- tetragonal HfO2:Sc,V (P42/nmc, 3.12% Sc and 3.12% V relative to all cations), stress-free, one quasi-random Hf30ScVO64 cell: r2SCAN (remark: the same calculation in r2SCAN+rVV10 missed its lab check; the tetragonal cell is distorted, and is tetragonal only on average; the cell is held, and may deform if free; linear only in small fields; functionals disagree widely) one third of the trace of the static dielectric tensor at fixed strain 30.4, lowest eigenvalue of the clamped static dielectric tensor 18.6, middle principal static relative permittivity at fixed strain 34.1, highest principal component of the static clamped-strain permittivity 38.6
- Al/H co-substituted polar orthorhombic Hf0.5Zr0.5O2, Al at 3.12% of the cation sublattice and H at 1.56% of the anion sublattice, stress-free, one quasi-random Zr16Hf15AlO63H cell: PBEsol one third of the trace of the static dielectric tensor at fixed strain 24.1, ε_11^S (static, a = long axis) 20.9, static relative permittivity ε_r along the b axis at constant strain 26.6, ε_c at fixed strain (static, polar axis) 24.8
- t-phase HfO2 (space group P42/nmc) with 12.5 cation% Ce, clamped to the polar phase's (001) plane at -2% biaxial strain, in its own lowest orientation, one quasi-random Hf28Ce4O64 cell: LDA (remark: the same calculation in r2SCAN+rVV10 missed its lab check; the tetragonal cell is distorted, and is tetragonal only on average; the cell is held, and may deform if free) one third of the trace of the static dielectric tensor at fixed strain 38.4, total (electronic + ionic) out-of-plane dielectric constant at fixed strain, with the fourfold axis normal to the film 22.3, lowest eigenvalue of the clamped static dielectric tensor 22.1, middle principal static relative permittivity at fixed strain 41.1, highest principal component of the static clamped-strain permittivity 51.9
- tetragonal ZrO2:Ba,Nb (P42/nmc, 6.25% Ba and 12.5% Nb relative to all cations), stress-free, one quasi-random Zr26Nb4Ba2O64 cell: r2SCAN (remark: the same calculation in r2SCAN+rVV10 missed its lab check; the tetragonal cell is distorted, and is tetragonal only on average; the cell is held, and may deform if free) one third of the trace of the static dielectric tensor at fixed strain 37.3, lowest eigenvalue of the clamped static dielectric tensor 20.0, middle principal static relative permittivity at fixed strain 38.1, highest principal component of the static clamped-strain permittivity 53.8